According to Stillinger-Weber (force field), Hg2CdSTe2 (I-4m2) has a shear modulus (Hill average) of 18.41 GPa, a Young's modulus (Hill average) of 49.11 GPa, an elastic constant C11 of 75.56 GPa, an elastic constant C12 of 32.07 GPa, an elastic constant C13 of 40.13 GPa and an elastic constant C33 of 66.92 GPa.
According to PBEsol, Y2Pt6Al (C2/m, no. 12) ((001) in-plane biaxial strain of +1.5%, no out-of-plane cell relaxation) has a density of states within about 0.2 eV of the Fermi level of 0.440 states/eV per atom, an energy relative to the unstrained cell of 9.988 meV/atom and a mean in-plane stress, positive in tension of 5.869 GPa.
At the r2SCAN+D3(BJ)-ATM+SOC level, Si3C2Sn (P3m1, no. 156) ((0001) biaxial strain, ε = +1.5%) shows a density of states within about 0.4 eV of the Fermi level of 0.096 states/eV per atom, an energy relative to the unstrained cell of 6.248 meV/atom and a mean in-plane stress, positive in tension of 4.233 GPa.
At the r2SCAN level, WRuCoAl (Pmmm, no. 47) shows a volume of 13.6 Å³/atom.
According to DSH, Pb4Cd2O4BrCl3 (P1, no. 1) ((010) in-plane biaxial strain of +1.5%, no out-of-plane cell relaxation) has a calculated smallest direct gap of 4.279 eV.
At the HSE06 level, PdAgCuS4 (Imma, no. 74) (at 1.5 GPa) shows a calculated band gap of 0.00 eV.
According to PBEsol, W2CoPt2Si4 (P3m1) has a volume of 15.6 Å³/atom.
At the HSE06 level, HgGa2SSe3 (P1, no. 1) shows a calculated band gap of 2.03 eV.
At the OFR2 level, CaAu5Pb2 (Immm, no. 71) (remark: doubtful: it includes the strain energy of another functional's geometry) shows a formation energy of -0.27 eV/atom.
According to HSE03, Zr8Ru3Pd (P4/mmm) has a calculated band gap of 0.00 eV.
According to r2SCAN0, Ba4SnGe3O12 (P1, no. 1) ((001) biaxial strain, ε = -2%) has a calculated smallest direct gap of 5.767 eV.
According to PBEsol, AuCuBi2O2Se2 (P-4m2, no. 115) (remark: doubtful: the gap is so narrow that the bands may be crossed or inverted) has a calculated band gap of 0.09 eV.